{"formula": "C24H18N6", "sg": "P-1", "case": "at 1.5 GPa", "xc": "vdW-DF3-opt1", "remark": "without LO-TO splitting", "ω_max(Γ) [cm-1]": 3133}